First-principles data

Compound & System & Functional & Remark & Result \\
\hline
TiN(001)/a-Ta$_{2}$O$_{5}$/TiN(001) MIM structure with 5.2 added oxygen atoms per nm² & O atom (bonded to 1 Al at 1.79 Å and 1 Ta at 1.87 Å with an angle of 144°; bonded to the added Al; 2.0 Å into the amorphous Ta2O5 from the electrode's outer plane) at Al on Ti's site (0.3 Å outside the electrode's outer plane) in a stack & LAK ΔSCF on r2SCAN geometries & atoms' shifts narrowly missed their lab check; one small model of the interface; the shift's zero is unsure by a few tenths of an eV & O 1s core-level shift relative to the mean binding energy 3 to 5.5 Å from the metal in defect-free amorphous Ta$_{2}$O$_{5}$ -0.57 eV \\
W(110)/amorphous Al$_{2}$O$_{3}$/W(110) with an excess of 6.2 O atoms nm⁻² & O atom (bonded to 3 Al at 1.70 to 1.86 Å; 2.7 Å from the defect's centre; 3.3 Å into the amorphous Al2O3 from the electrode's outer plane) at interstitial O (1.4 Å outside the electrode's outer plane) in a stack & PBEsol ΔSCF on r2SCAN geometries & atoms' shifts narrowly missed their lab check; one small model of the interface; the stack has a lower, rebuilt form & O 1s BE shift vs. the same atom without the defect -0.27 eV; ΔE$_{B}$^initial(O 1s) vs. the same atom without the defect -0.32 eV; core-hole screening contribution to the O 1s shift with respect to the same atom in the absence of the defect 0.05 eV \\
TiN(001)/a-SiO$_{2}$/TiN(001) MIM structure with 1.7 added oxygen atoms per nm² & O atom (bonded to 1 Si at 1.61 Å and 1 Ti at 1.89 Å with an angle of 116°; 4.2 Å from the defect's centre; 1.9 Å into the amorphous SiO2 from the electrode's outer plane) at La on Si's site (2.9 Å into the amorphous SiO2 from the electrode's outer plane) in a stack & r2SCAN ΔSCF & atoms' shifts narrowly missed their lab check; one small model of the interface; atoms move off their sites; the shift's zero is unsure by a few tenths of an eV & O 1s core-level shift relative to the mean binding energy 3 to 5.5 Å from the metal in defect-free amorphous SiO$_{2}$ -2.59 eV \\
In-Ga-Zn oxide (amorphous, 3:1:1 metal atomic ratio) & O atom (of a hydroxyl; neighbours In at 2.21 Å (which has 6 O), In at 2.23 Å (6 O), In at 2.29 Å (6 O); H at 0.972 Å; 0.97 Å from the defect) at interstitial H (charge +1; as a hydroxyl; nearest metals In at 2.6 Å, In at 2.6 Å, In at 2.6 Å, Ga at 2.7 Å and In at 2.8 Å) & LAK ΔSCF on r2SCAN geometries & a learned potential made the glass; includes a lasting rearrangement of the glass; without the cell's charged background, about 0.2 eV higher per unit of positive charge & O 1s chemical shift in binding energy, referenced to the average of all O sites in the defect-free film 1.89 eV \\
gaseous phenol & O atom (bonded to H and C), gas phase, single molecule & all-electron r2SCAN ΔSCF on r2SCAN+rVV10 geometries & - & O 1s binding energy shift relative to O bonded to 2 H in gas-phase H$_{2}$O -0.54 eV \\
In$_{2}$O$_{3}$ with an amorphous structure & O atom (of those within 4 Å) whose 1s level changes most at an O vacancy (charge +2) & r2SCAN ΔSCF & not checked against measurements; a learned potential made the glass; without the cell's charged background, about 0.2 eV higher per unit of positive charge; some sites aren't minima in HSE06; some sites include a lasting rearrangement of the glass & mean O 1s binding energy of 29 sites minus that of all O atoms in the defect-free film 0.33 eV; shift in O 1s core-electron binding energy (ΔCEBE) from the O average of the film without defects, minimum of 29 sites -0.54 eV; O 1s binding energy minus its mean over O atoms in the defect-free film, highest of 29 sites 1.20 eV; mean O 1s core-level binding-energy shift over the 17 sites bonded to 3 In (relative to the O mean in the defect-free film) 0.17 eV; mean O 1s core-level binding-energy shift over the 11 sites bonded to 4 In (relative to the O mean in the defect-free film) 0.56 eV \\
Al$_{2}$O$_{3}$ on InGaZn$_{4}$O$_{7}$ (both amorphous) & O atom (bonded to 2 Al at 1.80 to 1.97 Å, 1 Ga at 1.89 Å and 1 Zn at 2.19 Å; 4.6 Å from the defect's centre; 0.4 Å into the amorphous Al2O3 from the interface) at an O vacancy (charge +2; 1.4 Å into the amorphous InGaZn4O7 from the interface) in a stack & r2SCAN ΔSCF on HSE06 geometries & atoms' shifts narrowly missed their lab check; one small model of the interface & O 1s BE shift (reference: mean peak position inside the amorphous Al$_{2}$O$_{3}$, defect absent) 1.39 eV \\
HfO$_{2}$ on InGa$_{3}$Zn$_{2}$O$_{8}$ (both amorphous) & O atom (bonded to 3 Ga at 1.86 to 1.87 Å; 2.9 Å from the defect's centre; 3.3 Å into the amorphous InGa3Zn2O8 from the interface) at an O vacancy with added F (charge +1; 1.1 Å into the amorphous InGa3Zn2O8 from the interface) in a stack & HSE06 ΔSCF & atoms' shifts narrowly missed their lab check; one small model of the interface; includes a wider rearrangement of the stack & O 1s BE shift vs. the same atom without the defect 0.84 eV \\
bare Mo(110) & O atom (bonded to C, and to 2 Mo of the surface; one of 2 alike) of intact adsorbed dicobalt hexacarbonyl tert-butylacetylene, coverage 0.65 per nm² & RPBE ΔSCF on r2SCAN+rVV10 geometries & not checked against measurements; partly dissociated, with a bond stretched by over 18% & ΔE$_{B}$(O 1s) + Φ(adsorbate-free surface), relative to gaseous Co2(CO)6(HC≡CtBu), O bonded to C -3.57 eV \\
amorphous SiO$_{2}$ with 4.1 OH groups/nm² & O atom (in C3H7O2V; bonded to V) of the adsorbed product of the step O-H* + O-VO(OiPr)2* → (O)2VO(OiPr)* + iPrOH (earlier: VO(OiPr)3 binds at O-H and loses OiPr as iPrOH), adsorbed at an areal density of 0.69/nm² & HSE06 ΔSCF on r2SCAN+rVV10 geometries & not checked against measurements; one small patch, and a learned potential made the glass; the surface is metastable, as it has a lower form; the product may have lower forms & core-level O 1s binding-energy shift (relative to O bonded to V in gaseous VO(OiPr)3) 0.89 eV \\
SiO$_{2}$ on InGaZnO$_{4}$ (both amorphous) & O atom (bonded to 2 Si at 1.63 to 1.66 Å with an angle of 131°; 1.5 Å from the defect's centre; 5.4 Å into the amorphous SiO2 from the interface) at interstitial H (charge +1; 4.1 Å into the amorphous SiO2 from the interface) in a stack & r2SCAN ΔSCF on HSE06 geometries & atoms' shifts narrowly missed their lab check; one small model of the interface & O 1s BE shift vs. the same atom without the defect 1.60 eV \\
amorphous InGaZnO4 (cooled at 270 K/ps) & O atom (of a hydroxyl; neighbours Zn at 1.97 Å (which has 4 O), Zn at 2.06 Å (4 O), Ga at 2.10 Å (5 O); H at 0.984 Å; 0.98 Å from the defect) at interstitial H (charge +1; as a hydroxyl; nearest metals Zn at 2.3 Å, Zn at 2.5 Å, Ga at 2.7 Å, Ga at 3.0 Å and In at 3.0 Å) & r2SCAN ΔSCF & a learned potential made the glass; without the cell's charged background, about 0.2 eV higher per unit of positive charge & O 1s chemical shift in binding energy, referenced to the average of all O sites in the defect-free film 1.49 eV \\
bare (0001)-oriented slab of hexagonal La$_{2}$O$_{3}$ & surface O atom (bonded to 4 La; 1.3 Å below the adsorbate-free surface's top heavy atom; one of 2 alike) beside reacted Si2Cl6 (split into Cl4Si2 (on La and O) and 2 × Cl (on La)), adsorbed at an areal density of 0.83/nm² & r2SCAN ΔSCF on r2SCAN+rVV10 geometries & its lab check passed, but had no case like this; the substrate's O line converged slowly; other products may be lower; a little less sure, as it converged slowly & oxygen 1s core-electron binding energy shift (ΔCEBE) from the same level in the substrate -0.23 eV; O 1s core-level shift from the substrate line (final-state part only) 0.13 eV \\
amorphous Al2O3 on amorphous SiO2 & O atom (bonded to 3 Si at 1.70 to 1.83 Å; 4.1 Å from the defect's centre; 2.0 Å into the amorphous SiO2 from the interface) at an O vacancy (charge +2; 3.1 Å into the amorphous SiO2 from the interface) in a stack & HSE06 ΔSCF & atoms' shifts narrowly missed their lab check; one small model of the interface; atoms move off their sites & O 1s BE shift vs. the same atom without the defect 2.54 eV \\
monoclinic HfO$_{2}$(001) film on an amorphous SiO$_{2}$ substrate & O atom (bonded to 1 Si at 1.62 Å and 2 Hf at 2.19 to 2.23 Å; 2.3 Å from the defect's centre; at the interface) at an O vacancy (charge +1; spin moment 1 μB; 0.7 Å into the monoclinic HfO2 from the interface) in a stack & HSE06 ΔSCF & atoms' shifts narrowly missed their lab check; one small model of the interface; the mean of any spin-split line & O 1s core-level shift (CLS) referenced to the mean binding energy within the m-HfO$_{2}$ in the absence of the defect 1.46 eV \\
non-crystalline Ga-Zn oxide of metal composition Ga:Zn = 5:1 & O atom (neighbours Ga at 1.88 Å (which has 5 O), Ga at 1.93 Å (4 O), Ga at 1.94 Å (4 O); 2.35 Å from the defect) at interstitial H (charge -1; as H on metal; nearest metals Ga at 1.7 Å, Ga at 1.9 Å, Ga at 2.7 Å, Ga at 3.3 Å and Ga at 3.4 Å) & HSE06 ΔSCF on r2SCAN geometries & not checked against measurements; a learned potential made the glass; usually not the lowest form at this charge; without the cell's charged background, about 0.2 eV higher per unit of positive charge & O 1s chemical shift in binding energy, referenced to the average of all O sites in the defect-free film -0.39 eV \\
HfO$_{2}$ on SiO$_{2}$/Si(001) & O atom (bonded to 2 Si at 1.60 Å with an angle of 152°; 2.6 Å from the defect's centre; 2.9 Å into the amorphous SiO2 from the SiO2/HfO2 interface nearest the channel's upper face) at interstitial O (charge 0; 1.1 Å into the amorphous SiO2 from the Si/SiO2 interface at the channel's upper face) in a stack & HSE06 ΔSCF & atoms' shifts narrowly missed their lab check; one small model of the interface; atoms move off their sites & O 1s binding energy shift with respect to the average peak position within the amorphous SiO$_{2}$ on top of the channel without the defect -0.04 eV \\
amorphous In-Ga oxide (In:Ga = 1:5) & O atom (neighbours Ga at 1.86 Å (which has 4 O), Ga at 1.87 Å (5 O), Ga at 2.09 Å (5 O)), defect-free, quenched sample 3 & r2SCAN ΔSCF & not checked against measurements; a learned potential made the glass & O 1s chemical shift in binding energy, referenced to the average of all O sites in the defect-free film -0.10 eV \\
ZrO$_{2}$ on SiO$_{2}$ (both amorphous) & O atom (bonded to 2 Si at 1.70 to 1.73 Å and 1 Zr at 2.31 Å; 3.8 Å from the defect's centre; 0.2 Å into the amorphous ZrO2 from the interface) at an O vacancy (charge +2; 3.1 Å into the amorphous SiO2 from the interface) in a stack & PBEsol ΔSCF on HSE06 geometries & atoms' shifts narrowly missed their lab check; one small model of the interface & O 1s BE shift (reference: mean peak position inside the amorphous ZrO$_{2}$, defect absent) 2.46 eV; O 1s core-level shift in the initial-state approximation, relative to the average for atoms inside the amorphous ZrO$_{2}$ in the absence of the defect 1.40 eV; screening contribution to the O 1s binding-energy shift with respect to the average inside the a-ZrO$_{2}$ without the defect 1.06 eV \\
hydrogen-passivated Si(110) surface with one H per outermost Si atom & O atom (in C5H3F6O2; bonded to H and C; donating an H bond to O) of reacted hexafluoroacetylacetone (enol) (turned into C5H3F6O2 (with H from the slab, on Si)), adsorbed at an areal density of 0.80/nm² & PBEsol ΔSCF on r2SCAN+rVV10 geometries & not checked against measurements; other products may be lower & O 1s core-level shift (CLS) vs. O bonded to H and C in gas-phase Hhfac -2.04 eV \\
bare Pt(111) & O atom (in OH; bonded to H, and to 2 Pt of the surface; donating an H bond to O) of reacted H2O2 (split into 2 × OH (on Pt)), coverage 0.94 per nm² & RPBE ΔSCF on r2SCAN+rVV10 geometries & not checked against measurements; other products may be lower & O 1s core-level shift relative to O bonded to H and O in gas-phase H$_{2}$O$_{2}$ (adsorbate-free surface's work function added) -5.38 eV \\
nitrogen-containing SiO$_{2}$ on the (001) surface of silicon & O atom (bonded to 2 Si at 1.61 to 1.65 Å with an angle of 148°; 1.9 Å from the defect's centre; 0.3 Å into the amorphous SiO2 from the interface) at a regular Si-Si bond with added H and OH (charge 0; 1.0 Å into the Si from the interface) in a stack & PBEsol ΔSCF on HSE06 geometries & atoms' shifts narrowly missed their lab check; one small model of the interface & O 1s BE shift (reference: mean peak position inside the amorphous SiO$_{2}$, defect absent) -0.64 eV; O 1s core-level shift in the initial-state approximation, relative to the average for atoms inside the amorphous SiO$_{2}$ in the absence of the defect 0.21 eV; screening contribution to the O 1s binding-energy shift with respect to the average inside the a-SiO$_{2}$ without the defect -0.85 eV \\
HfO$_{2}$ on Al$_{2}$O$_{3}$ (both amorphous) & O atom (bonded to 4 Hf at 2.02 to 2.19 Å; 1.9 Å from the defect's centre; 1.6 Å into the amorphous HfO2 from the interface) at an O vacancy (charge +2; 0.5 Å into the amorphous HfO2 from the interface) in a stack & r2SCAN ΔSCF on HSE06 geometries & atoms' shifts narrowly missed their lab check; one small model of the interface; includes a wider rearrangement of the stack; atoms move off their sites & O 1s BE shift (reference: mean peak position inside the amorphous HfO$_{2}$, defect absent) 1.15 eV \\
clean (110) surface of GaAs & O atom (bonded to C, and to Ga of the surface) of intact adsorbed hexafluoroacetylacetone (enol), adsorbed at an areal density of 0.74/nm² & PBEsol ΔSCF on r2SCAN+rVV10 geometries & not checked against measurements & ΔE$_{B}$(O 1s) vs. O bonded to C in gas-phase Hhfac -2.73 eV \\
amorphous Al$_{2}$O$_{3}$ with 7.2 OH groups/nm² & O atom (bonded to C and Si) of intact adsorbed SiPh(OMe)3, adsorbed at an areal density of 0.45/nm² & HSE06 ΔSCF on r2SCAN+rVV10 geometries & not checked against measurements; one small patch, and a learned potential made the glass; the surface is metastable, as it has a lower form & core-level O 1s binding-energy shift (relative to O bonded to C and Si in gaseous SiPh(OMe)3) 0.17 eV \\
non-crystalline In-Zn oxide of metal composition In:Zn = 2:1 & O atom (neighbours In at 2.12 Å (which has 6 O), In at 2.12 Å (3 O), In at 2.13 Å (5 O), In at 2.42 Å (6 O); 2.65 Å from the defect) at an O vacancy holding two H (charge 0; as two H on metals; the missing O was bonded to 4 In; nearest metals In at 1.7 Å, In at 2.4 Å, In at 2.4 Å, In at 2.8 Å and Zn at 3.7 Å) & LAK ΔSCF on r2SCAN geometries & not checked against measurements; a learned potential made the glass; includes a lasting rearrangement of the glass & O 1s chemical shift in binding energy, referenced to the average of all O sites in the defect-free film 0.16 eV \\
amorphous In-Ga-Zn oxide (In:Ga:Zn = 3:2:1) & O atom (neighbours Ga at 1.81 Å (which has 4 O), In at 2.11 Å (5 O), In at 2.16 Å (6 O)), defect-free, quenched sample 3 & LAK ΔSCF on r2SCAN geometries & not checked against measurements; a learned potential made the glass & O 1s chemical shift in binding energy, referenced to the average of all O sites in the defect-free film -0.05 eV \\
fluorinated m-HfO$_{2}$(001) with 7.6 bridging F/nm² & O atom (bonded to O and 2 Hf of the surface) of adsorbed atomic O, adsorbed at an areal density of 0.95/nm² & PBEsol ΔSCF on r2SCAN+rVV10 geometries & not checked against measurements; one of several forms of this termination; the surface is metastable, as it has a lower form; less sure, as electrons probably drifted into a level that the hole pulls down & O 1s binding energy shift relative to O bonded to 2 H in gas-phase H$_{2}$O -1.58 eV \\
In-Ga-Zn oxide (amorphous, 2:1:2 metal atomic ratio) & O atom (neighbours Zn at 1.95 Å (which has 4 O), Ga at 2.15 Å (5 O), In at 2.18 Å (6 O), In at 2.24 Å (6 O); 3.5 Å from the defect) at an O vacancy (charge 0; the missing O was bonded to 2 Ga and 1 Zn; nearest metals Ga at 1.3 Å, Zn at 1.9 Å, Ga at 2.7 Å, Zn at 2.8 Å and In at 3.4 Å) & HSE06 ΔSCF on r2SCAN geometries & not checked against measurements; a learned potential made the glass; includes a lasting rearrangement of the glass & O 1s chemical shift in binding energy, referenced to the average of all O sites in the defect-free film -0.03 eV \\
In-Ga-Zn oxide (amorphous, 2:3:1 metal atomic ratio) & O atom (neighbours Ga at 1.85 Å (which has 4 O), Zn at 2.02 Å (4 O), Ga at 2.15 Å (6 O), In at 2.17 Å (5 O); 3.77 Å from the defect) at an O vacancy (charge +2; the missing O was bonded to 1 In, 2 Ga and 1 Zn; nearest metals In at 2.0 Å, Ga at 2.0 Å, Zn at 2.2 Å, Ga at 2.4 Å and Ga at 3.4 Å) & HSE06 ΔSCF on r2SCAN geometries & not checked against measurements; a learned potential made the glass; includes a lasting rearrangement of the glass; without the cell's charged background, about 0.2 eV higher per unit of positive charge & O 1s chemical shift in binding energy, referenced to the average of all O sites in the defect-free film 0.25 eV \\
Al2O3 on As-terminated GaAs(001) & O atom (bonded to 3 Al at 1.75 to 1.85 Å; 3.1 Å from the defect's centre; 1.9 Å into the amorphous Al2O3 from the interface) at an As dangling bond (backed by two Ga and one As) (charge -1; 0.7 Å into the GaAs from the interface) in a stack & HSE06 ΔSCF & atoms' shifts narrowly missed their lab check; one small model of the interface & O 1s BE shift vs. the same atom without the defect -0.79 eV \\
hydroxylated anatase TiO$_{2}$(001) surface (4.7 terminal OH/nm²) & O atom (bonded to Mo) of intact adsorbed MoOCl4, adsorbed at an areal density of 0.78/nm² & PBEsol ΔSCF on r2SCAN+rVV10 geometries & not checked against measurements; the real surface's full reconstruction is left out; less sure, as electrons probably drifted into a level that the hole pulls down & O 1s XPS chemical shift referenced to the O atom bonded to Mo in the free MoOCl$_{4}$ molecule -1.66 eV \\